DFT results

PBEsol run on W (Im-3m), Zr on W's site at the ⟨100⟩ edge dislocation, Burgers vector ⟨100⟩, line along ⟨011⟩, glide plane (011), one defect per 8.9 Å of line finished: shortest interatomic distance to Zr at the core = 2.58 Å, Löwdin Q(Zr), core site = 0.10 e, separation between the most favourable binding site and the centre of the dislocation core = 1.5 Å, percentage excess in Voronoi volume at its preferred site in the pristine core = 24.5 %